Al3MgY4 in P4/mmm / r2SCAN / average Y Bader charge 1.28 e / average Mg Bader charge 0.56 e / average Al Bader charge -1.90 e
Hf3Pd2Rh2 in C2/m / r2SCAN / unscreened free-electron (Drude) plasma energy 3.29 eV / minimum unscreened plasma energy over polarizations 2.97 eV / energy of the lowest plasmon mode 11.80 eV / solar absorptivity of the opaque material 47 % / visible light transmittance of a 10 nm film 25 % / width of the hyperbolic region 0.00 eV
MnAu14Sb in Amm2 / r2SCAN / Au–Au nearest-neighbor distance 2.88 angstrom / shortest Mn–Au bond length 2.89 angstrom / shortest Au–Sb bond length 2.93 angstrom
BaO2Pb in P21/c / r2SCAN shifted to the HSE06 gap / c-axis refractive index at 589 nm 2.36 / refractive index along the b axis at 589 nm 2.37 / refractive index along the a axis at 589 nm 2.39
LaMg5Ga3 in Cmcm / r2SCAN / Vzz(La) 7.09 ×10²¹ V/m² / EFG asymmetry parameter η at the La site 0.44 / La quadrupolar coupling magnitude 35.3 MHz / highest pure quadrupole resonance frequency of lanthanum 7.42 MHz
CeCrF5 in C2/c / r2SCAN+U / net magnetization 0.7 Bohr magnetons per atom
CoGa3Sr2 in P63/mmc / r2SCAN / enthalpy of formation -0.3 eV per atom
FeN2Sr2 in P-1 / r2SCAN / average volume of strontium atoms by Bader partitioning 19.1 Å³ / average volume of iron atoms by Bader partitioning 17.6 Å³ / average volume of nitrogen atoms by Bader partitioning 18.4 Å³
N6Rb2Re2Th in C2/m / r2SCAN / energy offset between the first and second valence bands 0.26 eV
Mo2NiPt8 in C2/m / r2SCAN / plasma frequency ωp 3.62 eV / rms electron group velocity at EF 2.93 ×10⁵ m/s / λ × ρ0 12.2 ×10⁻¹⁶ Ω m² / lowest Drude plasma frequency 3.04 eV / highest plasma frequency ωp in any direction 3.99 eV / resistivity–mean free path product along the best axis 10.3 ×10⁻¹⁶ Ω m²
In4Ni3 in C2/m / r2SCAN / average Ni Bader charge -0.44 e / average In Bader charge 0.33 e
NiSi2Zr2 in C2/m / r2SCAN / reflectivity at 450 nm 45 % / reflectivity at 550 nm 47 % / reflectivity at 633 nm 52 % / reflectivity at 650 nm 52 %
Ba2O6PuTa in C2/m / r2SCAN / theoretical electronic band gap 1.2 eV
B8V3W3 in Pmm2 / r2SCAN / elastic constant C11 633 GPa / elastic constant C12 152 GPa / elastic constant C13 186 GPa / elastic constant C22 536 GPa / elastic constant C23 214 GPa / elastic constant C33 622 GPa
GeP4Y5 in I4/m / r2SCAN / plasma frequency ωp 2.87 eV / rms electron group velocity at EF 4.41 ×10⁵ m/s / λ × ρ0 29.0 ×10⁻¹⁶ Ω m² / lowest Drude plasma frequency 2.54 eV / highest plasma frequency ωp in any direction 3.42 eV / resistivity–mean free path product along the best axis 19.8 ×10⁻¹⁶ Ω m²
F12K2Rh3Tl in R-3m / r2SCAN / m* of holes parallel to the (001) plane 17 m₀ / m*h,∥c 4.1 m₀